Crystal; Symmetry; Functional; Remark; Energy of mixing from CsLiCu2Br4 and CsLiAg2Br4 in the I222 structure [meV/atom]
CsLiCuAgBr4; C2; r2SCAN+D3(BJ); doubtful: it includes the strain energy of another functional's geometry; 2.158